HSE06 run on boron nitride (BN) (space group No. 216), S dopant on a N site neighboring the N vacancy, charge +1, spin 1/2, about Cs symmetry, nucleus: B with 3 N at 1.54 to 1.66 Å and 1 B at 2.00 Å, 2.71 Å from the atom with the most spin (remark: a lower, rearranged state exists; in a test radical the isotropic part was over 25% off the all-electron value) finished: isotropic hyperfine parameter a for ¹¹B = 66.3 MHz, b(¹¹B) (A∥ = a + 2b) = 9.46 MHz